Within PBE, rhombohedral NbHfC2 (10-10) (R-3m, #166) (5.5 Å slab) is found to have a computed band gap E_g of 0.00 eV.

A phosphorus substitutional on tellurium (next to 3 Sb) in trigonal Ge2Sb2Te5 (x_P = 5%) was studied in rev-vdW-DF2, where its a equals 4.227 Å, its unit-cell parameter c equals 17.13 Å, its ⟨d⟩ from the doped site to its 3 NNs equals 2.663 Å and its relative change in mean atomic volume equals -2.356 %.

Within PBEsol, the (010) surface of MgSnO2 (P21/m) (5.3 Å film) is found to have an electron affinity of 3.06 eV.

Within HSE06, rock-salt AlN (001) (10.1 Å slab) is found to have an electron affinity of 1.26 eV. In experiments on AlN (wurtzite, P63mc), the electron affinity is 1.9 eV (298 K).